| formula | space group | theory | result |
|---|---|---|---|
| tetragonal Al4AuPt | P4/mmm | DFT-r2SCAN | lowest of the three principal plasma energies 7.61 eV; plasma frequency anisotropy ω_p,mid/ω_p,max along the principal axes 1; flat-surface solar absorptance 20 %; light transmittance τ_v of a layer of thickness 10 nm under daylight illumination 64 %; localized surface plasmon resonance quality factor −ε_1/ε_2 at 633 nm 4.01; R(633 nm) 88 % |
| SrPbO3 | R-3 | DFT-HSE06 | net spin moment 0.00 Bohr magnetons per atom |